Crystal & Symmetry & Method & ΔH$_f$ [eV atom⁻¹] \\
\hline
GaH$_4$Li & I4$_1$/amd, No. 141 & r2SCAN & -0.13 \\
Mn$_3$Rb$_2$Se$_4$ & Ibam, No. 72 & r2SCAN & -1.21 \\
C$_2$N$_4$NaY & C2/m, No. 12 & r2SCAN & -0.86 \\
Na2TcF6 & P-3m1 & r2SCAN & -2.71 \\